We ran hybrid DFT (HSE06) on CaSiO3-walstromite and found that its theoretical energy band gap is 6.6 eV.

We ran hybrid DFT (HSE06) on Be2Al6O11 (P21) and found that its theoretical energy band gap is 7.1 eV.

When IrI2Br2 (P-1) is calculated with r2SCAN+rVV10, the theoretical energy band gap is 0.7 eV.

We ran hybrid DFT (HSE06) on LiMg8Mn2ScV3O15 (Cm) and found that its theoretical energy band gap is 3.2 eV.

We ran hybrid DFT (HSE06) on BaCaB4C4 (P2/c) and found that its theoretical energy band gap is 0.0 eV.

We ran DFT (r2SCAN) on LiSiBO4 (I-4) and found that its theoretical energy band gap is 7.5 eV.

When K5TiVOF12 (Cm) is calculated with GW (G₀W₀@r2SCAN), the theoretical energy band gap is 6.1 eV.

When FeF3 (Cmcm) is calculated with r2SCAN+U, the theoretical energy band gap is 0.7 eV.

When CsMgFeH7 (C2) is calculated with DFT (r2SCAN), the theoretical energy band gap is 2.0 eV.

When K18BiP5 (P-6m2) is calculated with hybrid DFT (HSE06), the theoretical energy band gap is 0.6 eV.

We ran hybrid DFT (HSE06) on ordered Hg0.5Cd0.5O (Pmma) and found that its theoretical energy band gap is 0.0 eV.

When Ni3As2 (P-6m2) is calculated with r2SCAN+rVV10, the theoretical energy band gap is 0.0 eV.

We ran DD-r2SCANH with spin-orbit coupling on MgZrO3 (R3c) and found that its theoretical energy band gap is 7.6 eV.

We ran r2SCAN+U on CoAlO3 (C2/m) (no spin) and found that its theoretical energy band gap is 3.0 eV.

We ran r2SCAN+rVV10 on HfWO5 (P-1) and found that its theoretical energy band gap is 1.7 eV.

In experiments on LaF3 (P-3c1), the band gap is 9.7 eV. We ran DD-RSH-CAM with spin-orbit coupling on LaF3 (Pnma) and found that its theoretical energy band gap is 13.1 eV.

We ran DFT (r2SCAN) on Ca10Cr6BO26 (P-1) and found that its theoretical energy band gap is 0.0 eV.

When CaCo2O4 (P4122) is calculated with DD-r2SCANH, the theoretical energy band gap is 3.9 eV.

In experiments on AlN (P63mc), the band gap is 6.2 eV (2H, direct). When wurtzite AlN (P63mc) is calculated with GW (G₀W₀@r2SCAN), the theoretical energy band gap is 6.4 eV.

We ran DFT (r2SCAN) on Ti2Mo2C3 (C2/m) and found that its theoretical energy band gap is 0.0 eV.

When W2Si2O7 (C2/m) is calculated with r2SCAN+U, the theoretical energy band gap is 3.2 eV.

We ran hybrid DFT (HSE06) on HgMoS2 (R3m) and found that its theoretical energy band gap is 0.1 eV.

When Ba2Sb2O5 (Pnma) is calculated with hybrid DFT (HSE06), the theoretical energy band gap is 3.4 eV.

We ran hybrid DFT (HSE06) on Rb3SeS2 (P-62m) and found that its theoretical energy band gap is 2.1 eV.

When hexagonal YGaO3 (P63cm) is calculated with DFT (r2SCAN), the theoretical energy band gap is 3.7 eV.

We ran hybrid DFT (HSE06) on Sb2TeSe2 (R3m) and found that its theoretical energy band gap is 0.6 eV.

We ran hybrid DFT (HSE06) on alpha-LaB3O6 and found that its theoretical energy band gap is 7.4 eV.

When Na2CeO3 (C2/c) is calculated with hybrid DFT (HSE06), the theoretical energy band gap is 4.5 eV.

When Na2CoAlO4 (P2/c) is calculated with DFT (r2SCAN), the theoretical energy band gap is 2.2 eV.

When RhNbO4 (P-421m) is calculated with HSEsol, the theoretical energy band gap is 2.8 eV.

When Mo2Mn2Fe2Si5 (Ibam) is calculated with DFT (r2SCAN), the theoretical energy band gap is 0.0 eV.

We ran hybrid DFT (HSE06) on BaCu3NbO5 (P2221) and found that its theoretical energy band gap is 2.3 eV.